a Ruddlesden-Popper Sr5Ti4O13 supercell (2 f.u.) containing 2 La on the Sr sublattice and 2 Al on the Ti sublattice (energetically most favorable arrangement found, stress-free cell (P-1)) was studied in HSE06 on r²SCAN+rVV10 geometries (remark: not checked against measurements; its symmetry isn't settled), where its calculated band gap Eg equals 3.5 eV.
an O vacancy near the interface of amorphous La2O3 on amorphous HfO2 (0.5 Å into the amorphous La2O3 from interface 1, at a site bonded to 1 Hf + 3 La) was studied in r2SCAN (remark: one site in one model; a lower structure may be missing; the same calculation in HSE06 missed its lab check), where its Et − Ev (+2/+1), a-La2O3 equals 2.66 eV.
Within r²SCAN+rVV10, the reaction H(g) + Cl* → HCl(g) (abstraction by a radical) at a surface Si atom on 4H-SiC(0001), otherwise H-terminated (H adsorbed on a neighbouring Si atom, 0.98 nm² slab cell) (remark: not checked against measurements) is found to have an adsorption energy of the reactant before it reacts (negative values mean binding) of -0.02 eV, a reaction energy from separated reactants to separated products of 0.26 eV, a reaction energy excluding product desorption (separated reactants to adsorbed products) of 0.13 eV and a desorption energy of the gaseous product of 0.13 eV.
An In atom (bonded to 6 O; 3.72 Å from the defect) at an O vacancy holding one H (charge -1; as H on metal; the missing O was bonded to 1 In and 3 Zn; nearest metals Zn at 1.7 Å, In at 1.8 Å, Zn at 2.2 Å, Zn at 2.5 Å and Zn at 3.5 Å) in a-InGaZnO (In:Ga:Zn = 1:1:2) was studied in HSE06 on r²SCAN geometries (remark: such values missed their lab check, which had only other elements; a learned potential made the glass; it may ionize in a larger cell; metals trap two of the electrons, and in HSE06 such forms are almost never as stable as charge +1), where its ¹¹⁵In quadrupolar coupling constant C_Q equals -343 MHz.
Within HSE06 at r²SCAN's lattice, an Al atom occupying a La lattice site paired with a F atom occupying an O lattice site (Al_La–F_O) in hexagonal lanthana (q = +1, 6-coordinate O site, point group Cs) is found to have a mean Al–O distance over 4 neighbors of the defect Al atom in a 70-site cell with one k-point of 1.800 Å and a minimum F-La bond distance at the defect in the 70-site cell with one k-point of 2.582 Å.
A Ti atom occupying a Hf lattice site (Ti_Hf) in ferroelectric orthorhombic hafnia (charge -2, spin 1, about C1 symmetry, nucleus: Hf with 7 O at 2.06 to 2.23 Å, 3.38 Å from the atom with the most spin) was studied in HSE06 (remark: hardly checked against measurements for such a metal; the electron may be partly the host's own; the isotropic part lacks core polarization), where its smallest-magnitude principal value of the ¹⁷⁷Hf hyperfine tensor equals 3.21 MHz, its intermediate-magnitude principal value of the ¹⁷⁷Hf hyperfine tensor equals 3.44 MHz and its ¹⁷⁷Hf HFC principal value Aii (greatest in magnitude) equals 3.66 MHz.
Within r²SCAN on HSE06 geometries, a C atom occupying a N lattice site paired with an O atom occupying a N lattice site (C_N–O_N) in w-aluminum nitride (charge -1, spin 1/2, about Cs symmetry, nucleus: C with 4 Al at 1.89 to 1.90 Å, part of the defect, 3.57 Å from the atom with the most spin) (remark: this charge is never the stable one; rough, as it's sensitive to the k-mesh; in a test radical the isotropic part was over 25% off the all-electron value) is found to have an A_iso(¹³C) of 5.48 MHz and a b(¹³C) (where A∥ = a + 2b) of 0.55 MHz.
Within PBE0-D3(BJ)/SMD//B3LYP-D4 with 12 explicit outer waters, the formation of [Zr(C6H4NO2)(OH)3(H2O)] from [Zr(OH)4(H2O)2] and C6H5NO2 in aqueous solution with release of 2 H2O (ligand, in any protonation state: picolinate) (remark: not checked against measurements, and ωB97M-V/SMD's mean absolute error on binding constants is 2.5 log units) is found to have a log Keq at 25 °C of 8.1.
A C atom (in C8H24N4Ta; bonded to 3 H and N; one of 8 alike) of the adsorbed product of the step O-H* + Ta(NMe2)5 → O-Ta(NMe2)4* + HNMe2 on wurtzite ZnO(10-10) hydroxylated to 3.0 terminal and 3.0 bridging OH plus 3.0 adsorbed H2O per nm² (surface coverage 0.75 nm⁻²) was studied in r²SCAN ΔSCF on r²SCAN+rVV10 geometries (remark: not checked against measurements; the product may have lower forms), where its shift of the C 1s binding energy relative to C bonded to 3 H and N in gaseous Ta(NMe2)5 equals -0.86 eV, its initial-state part of the C 1s shift (relative to C bonded to 3 H and N in gaseous Ta(NMe2)5) equals 0.12 eV and its final-state (screening) part of the C 1s shift (relative to C bonded to 3 H and N in gaseous Ta(NMe2)5) equals -0.98 eV.
Within r²SCAN on r²SCAN+rVV10 geometries, the reaction S-S + CH3OH → S-OCH3 + H-S of one molecule with one S-S bond in vitreous GeS2 (at one typical 2.05 Å bond, attacked S bonded to 1 S and 1 Ge, leaving S bonded to 1 S and 1 Ge at 93° to the bond) (remark: barely checked against measurements; a learned potential made the glass; probably about 0.2 eV too low, to judge by coupled cluster on molecules; the highest of 2 saddles) is found to have a transition-state energy relative to the gas-phase molecule and pristine glass of 2.52 eV and an activation barrier ΔE‡ referenced to the molecule's most stable precursor state at the bond of 2.49 eV.
Within ωB97X-D3(BJ), the protolytic elimination of HF from Mo(NH2)2F4 + NH3 to form Mo(NH2)3F3 in the gas phase is found to have an internuclear separation of the reacting Mo–F bond in the first reactant of 1.87 Å, a MBO of the reacting Mo–F bond in reactant 1 of 0.85, a Hirshfeld partial charge on the Mo atom of the first reactant of 1.01 e, a H–N interatomic distance for the bond undergoing reaction in the second reactant of 1.01 Å and a MBO(H–N) for the reacting bond in the second reactant of 1.00.
Within PBE0-D3(BJ) on r²SCAN+rVV10 geometries, one N2 molecule in vitreous Y2O3 (closest guest–host pair N···O at 2.18 Å, in one cell's bottleneck centred 1.82 Å from the nearest atom of the glass without the guest) (remark: not checked against measurements; a learned potential made the glass; bonds of the glass change; the gas is partly an ion, which semilocal DFT favours; a lower path may be missing) is found to have an overall permeation barrier along the optimal minimum-energy path (MEP) through the glass, referenced to the isolated gas species of 3.49 eV and an overall diffusion barrier along the optimal minimum-energy path (MEP) through the glass, referenced to the lowest-energy site of 2.67 eV.
Within r²SCAN+rVV10//rev-vdW-DF2, the dissociation of adsorbed AlH2(N(CH3)3) into adsorbed AlH2 and adsorbed N(CH3)3 on Al-terminated NiAl(100) (remark: this method puts whole depositions too far uphill) is found to have a ΔE of reaction with adsorbates at infinite separation of 0.13 eV.
A Ga atom (bonded to 5 O; 3.86 Å from the defect) at an O vacancy (charge 0; the missing O was bonded to 1 In and 2 Ga; nearest metals Ga at 1.6 Å, Ga at 1.8 Å, In at 2.5 Å, Ga at 3.0 Å and Zn at 3.2 Å) in a-InGaZnO (In:Ga:Zn = 1:3:2) was studied in r2SCAN (remark: not checked against measurements; a learned potential made the glass; with the core hole its sign may differ), where its Ga 1s binding energy shift in the initial-state approximation, relative to the Ga mean in the pristine film equals 0.21 eV and its ΔEB(Ga 1s, initial state) with respect to the same site in the defect-free cell equals 0.16 eV.
the dissociation of adsorbed HCOOH into adsorbed HCOO and H on (CH3)3CN-precovered Mo(110) (1.7 (CH3)3CN per nm²) (slab area 1.75 × 10⁻¹⁴ cm² per cell) was studied in r²SCAN+rVV10//rev-vdW-DF2 (remark: the same calculation in rev-vdW-DF2 missed its lab check on clean surfaces' barriers; further bonds break past the saddle), where its ETS − EIS, with the adsorbed reactant as initial state equals 0.44 eV and its reverse activation energy relative to the separately adsorbed products equals 1.84 eV.
Within PBEsol on r²SCAN geometries, Al on Ti's site (in the electrode's outer plane; nearest its centre are Al at 0.0 Å, O at 1.8 Å and C at 2.1 Å) in a stack of monoclinic HfO2(001) slab confined between the (001) faces of two Ti3AlC electrodes (remark: atoms' shifts narrowly missed their lab check; one small model of the interface; the stack's own moments are left out) is found to have a defect-induced initial-state Ti 2p binding-energy shift averaged over 2 atoms 2.9 Å from the defect center of 0.01 eV, a defect-induced initial-state Al 2p core-level shift for one atom 3.0 Å from the defect center of -0.03 eV, a defect-induced initial-state Hf 4f core-level shift for one atom 3.3 Å from the defect center of 0.02 eV, a defect-induced initial-state Hf 4f core-level shift for one atom 3.4 Å from the defect center of 0.05 eV, a defect-induced initial-state O 1s core-level shift for one atom 3.5 Å from the defect center of 0.04 eV and a defect-induced initial-state Ti 2p core-level shift for one atom 3.8 Å from the defect center of -0.03 eV.
Al on Si at the coincident-site interface of tetragonal MoSi2 (110) and β Si3N4 (0001) (1 solute per 0.53 nm², 3:1 surface unit cell match, twist angle 29.9°, Si3N4 strain 3.1% and 2.8%) was studied in RPBE (remark: the same calculation in r2SCAN missed its lab check; an idealized interface, with no sites tried inside the Si3N4; the fracture surfaces are metastable; holds only for this coverage, as the guest rebuilds the face; includes a transfer of charge that parted faces wouldn't have), where its ΔW_sep per solute atom (Rice-Wang), solute on the Si3N4 fracture surface, negative for embrittlement equals -0.51 eV.
the bond-breaking step CH3OH* → CH3* + OH* on Ru(0001) with a pre-adsorbed (Cp) layer of 1.9 nm⁻² (slab area 1.59 × 10⁻¹⁴ cm² per cell) was studied in r²SCAN+rVV10//rev-vdW-DF2 (remark: not checked against measurements), where its ΔE of reaction with adsorbates at infinite separation equals -1.04 eV.
Within HSE06, Ba on Al's site in GaAlSb2 (P-4m2) (an ordered alloy) (remark: spin-orbit coupling matters here, and is left out; a charge may not be stable; not checked against measurements) is found to have a trap level Et − Ev (+/0) of 0.35 eV, a trap depth Ec − Et (+/0) of 0.74 eV, a trap level Et − Ev (0/−) of 0.38 eV and a trap depth Ec − Et (0/−) of 0.71 eV.
Within r²SCAN molecular dynamics, one impact of a neutral 50 eV Ar atom on (0001) surface of α-quartz SiO2 bearing 9.7 geminal silanols per nm² (incident along the normal, aimed at a point 0.1 Å from the highest Si atom, on a line that passes 1.36 Å from O at the top and 1.42 Å from O 0.2 Å below the top, slab at 0 K) (remark: the total energy wasn't well conserved; one trajectory, not a mean) is found to have a max. recoil energy (target Si atoms) of 13.81 eV, a max. recoil energy (target O atoms) of 7.26 eV and a max. recoil energy (target H atoms) of 0.96 eV.
a gallium dangling bond back-bonded to three N atoms with an H atom added, near the interface of Si3N4 on the polar faces of Al0.25Ga0.75N (cation-polar (0001) Al0.25Ga0.75N/Si3N4 interface #1, site 0.6 Å into Al0.25Ga0.75N) was studied in r2SCAN (remark: one site in one model; shallow levels aren't counted; a lower structure may be missing; a form with H as a separate proton is probably lower), where its charge state with the lowest formation energy at every Fermi level in the Al0.25Ga0.75N gap equals 0.00 e.
An Ag atom occupying a Ga lattice site (Ag_Ga) in monoclinic gallium(III) oxide (charge +2, on the Ga site with 6 O at 1.94 to 2.07 Å, atom: Ga with 4 O at 1.83 to 1.89 Å, 3.4 Å from the defect) was studied in PBEsol ΔSCF on r²SCAN geometries (remark: such values missed their lab check, which had only other elements; less sure, as charge may have moved towards the hole), where its Ga 2p binding energy shift with respect to the corresponding site in the pristine bulk equals 0.62 eV and its Ga 2p core-level shift with respect to the site-averaged pristine bulk value equals 0.69 eV.
A Cd atom occupying a Si lattice site (Cd_Si) in β-silicon nitride (charge 0, spin 1, about Cs symmetry, nucleus: Si with 4 N at 1.72 to 1.73 Å, 1.73 Å from the atom with the most spin) was studied in r²SCAN on HSE06 geometries (remark: the isotropic part lacks core polarization), where its Fermi-contact hyperfine coupling a for silicon-29 equals 13.8 MHz and its anisotropic part b of the silicon-29 hyperfine interaction (where A∥ = a + 2b) equals -0.11 MHz.
The Ru impurity on the (111) surface of Rh (rhodium metal) (Fm-3m, cubic) (vicinal (332) face without reconstruction, 12.3 Å terraces separated by close-packed B ledges (triangular microfacets), one Ru solute per 8.0 Å of ledge, incorporated in place of an edge Rh atom) was studied in PBEsol (remark: converged only to about 0.04 eV), where its WF shift vs. the pristine surface equals 0.08 eV.